Within DFT-r2SCAN, LiCa [P4/mmm] is found to have a density of states within about 0.4 eV of the Fermi level of 0.825 states/eV per atom, a Drude plasma energy (mean over directions) of 5.742 eV, a Drude plasma energy (in the basal plane) of 5.740 eV, a Drude plasma energy (along c) of 5.745 eV, a resistivity times mean free path, ρλ (mean over directions) of 10.97 10⁻¹⁶ Ω m² and a resistivity times mean free path, ρλ (in the basal plane) of 10.98 10⁻¹⁶ Ω m².